Calculated properties

[r2SCAN] a-In–Ga–Zn–O with cation ratio In:Ga:Zn = 1:1:2, O atom (bonded to 2 Ga and 1 Zn; 2.59 Å from the defect) at interstitial H (charge -1; as a hydroxyl; nearest metals Zn at 2.5 Å, Ga at 2.5 Å, Zn at 2.6 Å, Ga at 2.7 Å and Zn at 2.8 Å) (remark: not checked against measurements; a learned potential made the glass; metals trap two of the electrons, and in HSE06 such forms are almost never as stable as charge +1; includes a lasting rearrangement of the glass; without the cell's charged background, about 0.2 eV higher per unit of positive charge; with the core hole its sign may differ): initial-state ΔBE(O 1s) vs. the O mean in the defect-free film = -0.14 eV, change in the atom's initial-state O 1s binding energy on introducing the defect = 0.05 eV
[PBEsol ΔSCF on HSE06 geometries] Si(001) with an overlayer of HfO2, added N atom (bonded to 3 Si at 1.83 to 1.84 Å; 1.2 Å into the Si from the interface) at a Si dangling bond (backed by three Si) with N in place of the Si (charge 0; 1.2 Å into the Si from the interface) in a stack (remark: atoms' shifts narrowly missed their lab check; one small model of the interface): Si-VBM-referenced N 1s binding energy Eb with single-line calibration to experiment = 397.34 eV
[HSE06-D3(BJ)//r²SCAN+rVV10 with a ωB97M-V cluster correction] (110) surface of germanium with every outermost atom terminated by a single hydrogen atom, etch step (*Ge)(*GeH)2Ge• + PF5(g) → (*Ge)(*GeH)2GeF + PF4(g) (the dangling bond taking F from PF5), lateral cell size: 1.36 nm² (remark: r2SCAN+rVV10 missed its lab check on barriers; semilocal DFT tends to lower or remove radicals' barriers): ΔETS vs. isolated reactants = 0.72 eV, Ea,rev (from adsorbed products) = 0.32 eV
[HISS] interstitial Ga near the interface of amorphous SiO2 on amorphous InGaZnO4 (model 2), 7.0 Å into the amorphous InGaZnO4 from interface 2, bonded to 4 O at charge +3 (remark: one site in one model; shallow levels aren't counted; includes a wider rearrangement of the stack; the defect moves or rebonds away from this site): stable defect charge from VBM to CBM of amorphous InGaZnO4 = 3 e
[RPBE] S diffusion along the Σ5 (210)[001] symmetric tilt grain boundary in fcc Ir (remark: the same calculation in r2SCAN missed its lab check): Q = E_f + Em along [001] (E_f = 0 if no defect must form) = 1.56 eV, Q = E_f + Em along [1-20] (E_f = 0 if no defect must form) = 1.84 eV, activation energy difference relative to bulk diffusion, along the easiest direction = -1.06 eV, Ea,gb(min) − Ea,bulk + ΔE_seg = -2.84 eV
[HSE06] diamond (C), Be_{C}-Be_{C} pair, lowest-energy configuration for each charge state: relaxation volume in charge state -2 with the Fermi level at the valence band maximum = 7.6 Å³, relaxation volume of the defect with charge -2, electron chemical potential at the CBM = 5.9 Å³, ∂E^f/∂ε_biax, (001) plane, tensile ε > 0, q = -2, EF = VBM = -391 meV/%, strain derivative of the defect formation energy for uniaxial stress along [110] (tensile strain positive), charge state -2, EF at the VBM, minimum over defect orientations = -278 meV/%, formation energy change per unit tensile strain under [110] uniaxial stress, highest value over orientations, q = -2, EF at the valence band maximum = -109 meV/%
[rev-vdW-DF2] reaction Si3H8* → SiH3SiHSiH3* + H* on Si-terminated tetragonal MoSi2(112) precovered with 2.4 (CH3)3CN per nm², periodic surface cell of 1.65 square nanometres (remark: the barrier may be too low, as DFT didn't follow the whole path): transition-state Si–H bond length for the bond being broken = 2.24 Å, magnitude of the imaginary vibrational wavenumber at the saddle point, slab kept rigid = 44 1/cm, net Bader charge on the adsorbate in the activated complex = -0.77 e, ZPE correction to the forward barrier = -0.08 eV
[r²SCAN ΔSCF on r²SCAN+rVV10 geometries] bare β-Si3N4(0001), C atom (bonded to N and 3 C; C-N 1.50 Å, C-C 1.53 Å) of intact adsorbed W(NtBu)2(NMe2)2, coverage 0.67 per nm² (remark: not checked against measurements; the surface is metastable, as it has a lower form; partly dissociated, with a bond stretched by over 18%): core-level C 1s binding-energy shift (relative to C bonded to N and 3 C in gaseous W(NtBu)2(NMe2)2) = 0.46 eV, initial-state part of the C 1s shift (relative to C bonded to N and 3 C in gaseous W(NtBu)2(NMe2)2) = 1.44 eV, final-state (screening) part of the C 1s shift (relative to C bonded to N and 3 C in gaseous W(NtBu)2(NMe2)2) = -0.98 eV
[r²SCAN+rVV10 on rescaled rev-vdW-DF2 geometries] subsurface C interstitial in Si/Ti-terminated C54-TiSi2(131), a < b < c convention, 1.4 C nm⁻², most stable subsurface site at depth ≤ 2.15 Å (remark: the same calculation in rev-vdW-DF2 missed its lab check on pure metals; a host atom moved far off its site): absorption energy (C referenced to gas-phase CH4 − 2 H2, negative = exothermic) = 2.18 eV, ΔE relative to on-surface C = 0.34 eV
[r2SCAN] Ni-doped Σ5 (001) twist grain boundary in fcc Cu, 1 solute atom per 0.64 nm² (remark: only its sign was checked against measurements): Δ(2γ_int) per solute atom in the Rice-Wang model, solute at its most stable site on either fracture surface (negative = embrittling) = -0.03 eV, work of separation with solute minus that without, per area (solute at the most stable site of either fracture surface) = -0.01 J m⁻²
[r²SCAN ΔSCF on r²SCAN+rVV10 geometries] amorphous HfO2 with 6.7 F atoms/nm², surface Hf atom (bonded to 3 O and 3 F, and to O of the adsorbate; 2.7 Å below the adsorbate-free surface's top heavy atom) beside intact adsorbed acetic acid, surface coverage 0.84 nm⁻² (remark: its lab check passed, but had no case like this; one small patch, and a learned potential made the glass; the surface is metastable, as it has a lower form; at best metastable, as a reacted form is lower; a bond of the surface opens; less sure for a transition metal in a compound): Hf 4f7/2 binding energy shift relative to the substrate peak = 0.68 eV, initial-state component of the Hf 4f7/2 binding energy shift with respect to the substrate line = 0.47 eV, final-state component of the Hf 4f7/2 CLS (referenced to the substrate line) = 0.21 eV
[optB88-vdW//rev-vdW-DF2] decomposition of surface-bound MoOCl3 to surface-bound MoOCl2 and Cl on Mo(110) with 10.7 coadsorbed Si atoms per nm², periodic surface cell of 1.12 square nanometres (remark: the same calculation in rev-vdW-DF2 missed its lab check on clean surfaces' barriers; the surface itself rearranges): reaction barrier measured from the adsorbed reactant = 0.26 eV